Simulation summary

PBEsol on rescaled r²SCAN geometries run on Ta2C in P-3m1, V_C–N complex, N coordination: 6 Ta, incl. E_f(V_C) vs. elemental C, N source: N2 gas (remark: not checked against measurements) finished: heat of solution without zero-point correction = -1.14 eV, solution energy including r2SCAN zero-point energy = -1.12 eV
r²SCAN on HSE06 geometries run on h-BN in P6_3/mmc, Al_B-O_N pair, at the measured lattice, charge 0, spin 1/2, about Cs symmetry, nucleus: N with 2 B at 1.40 to 1.42 Å and 1 Al at 1.78 Å, 3.66 Å from the atom with the most spin, mean of 2 alike (remark: in a test radical the isotropic part was over 25% off the all-electron value) finished: ¹⁴N isotropic hyperfine coupling constant = 2.82 MHz, ¹⁴N anisotropic hyperfine constant b (A∥ = a + 2b) = 0.47 MHz